Computed values

| Crystal | System | Method | Remark | Reaction energy of formation from solid iridium, gaseous CH<sub>4</sub> and gaseous H<sub>2</sub> [eV] | E<sub>ads</sub> − E<sub>ads</sub>(clean surface), positive if weaker [eV] |
|---|---|---|---|---|---|
| Ir(cyclo[CCH2CH2CHCHCH2CH2CH])(MeCp) adsorbed on Ir(111) precovered with 3.7 N per nm² | in-plane cell area 1.61 nm² | r²SCAN+rVV10//rev-vdW-DF2 | the same calculation in rev-vdW-DF2 missed its lab check on clean surfaces; an adsorbate's ring lies on the surface, and has nearly left its metal | 13.35 | 0.79 |